{"formula": "K5LiSbAs", "sg": "R3m", "xc": "LAK", "remark": "doubtful", "hole conductivity effective mass (directional harmonic mean) [m₀]": 1.438}
{"formula": "ordered Mg0.5Zn0.5Se", "sg": "Pmn21", "xc": "PET-MAD-S 1.6 (machine-learned potential)", "V/N [Å3/atom]": 24.5}
{"formula": "ordered ZnSe0.2Te0.8", "sg": "Cm", "case": "uniaxially strained by +2% along [001]", "xc": "mBJ", "average electron effective mass [m₀]": 0.17}
{"formula": "titanite-type CaGe2O5", "sg": "C2/c", "xc": "mBJ", "average electron effective mass [m₀]": 0.43}
{"formula": "Co2In2SnSb", "sg": "R3m", "xc": "GGA-PBEsol", "average DOS within approximately ±0.2 eV of the Fermi level [states/eV per atom]": 0.715, "Hill shear modulus [GPa]": 38.94, "E_Hill [GPa]": 103.6, "stiffness matrix element C11 [GPa]": 146.3, "stiffness matrix element C12 [GPa]": 76.28, "stiffness matrix element C13 [GPa]": 79.99}
{"formula": "C12H10Cl2HgN2O4", "sg": "P-1", "case": "at 0.5 GPa", "xc": "HSE06+D3(BJ)", "average electron effective mass [m₀]": 4.31}
{"formula": "CuN2", "sg": "R-3m", "case": "cell parameters taken from CuO2", "xc": "DFT-LDA", "remark": "without LO-TO splitting", "ω_max(Γ) [cm⁻¹]": 578}
{"formula": "ScBi2FeO6", "sg": "R-3", "xc": "MACE-MPA-0 (machine-learned potential)", "remark": "without LO-TO splitting", "ω_max(Γ) [cm⁻¹]": 611}